{"formula": "CdMg3O4", "sg": "Cmmm", "xc": "r2SCAN", "ε(0)": 13.6}
{"formula": "Sr2HgMoO6", "sg": "I4/m", "xc": "PBEsol", "remark": "without LO-TO splitting", "ω_max(Γ) [cm-1]": 772}
{"formula": "MoKCs2BrF5", "sg": "I4mm", "case": "+3% biaxial strain in the (001) plane", "xc": "r²SCAN+D3(BJ)-ATM", "computed VBM–CBM gap [eV]": 2.73}
{"formula": "As5P3", "sg": "P3m1", "xc": "r2SCAN", "remark": "doubtful: it includes the strain energy of another functional's geometry", "E_form [eV/atom]": 0.05}